Within DFT (r2SCAN), the Zr_Hf-F_O complex in polar orthorhombic HfO2 [Pca21, No. 29] is found to have a minimum computed energy of the pair at 4.8 Å relative to the pair at its shortest separation (total charge +1) of -0.01 eV and a minimum computed energy of the pair at 4.94 Å relative to the pair at its shortest separation (total charge +1) of 0.00 eV.